First-principles data

Nb3B2 [P4/mbm]
functional: LDA
electronic density of states near the Fermi level (within about 0.4 eV): 0.327 states/eV per atom

orthorhombic Co₂TiZrGe₂ [Pmn2₁]
functional: vdW-DF3-opt2
electronic density of states near the Fermi level (within about 0.4 eV): 0.753 states/eV per atom